crystal	space group	case	theory	F–Ce nearest-neighbour bond length for charge 0 [Å]	magnitude of the F displacement from its lattice site for defect charge 0 [Å]
ceria (CeO2)	Fm-3m	F on the O site	r²SCAN	2.44	0.02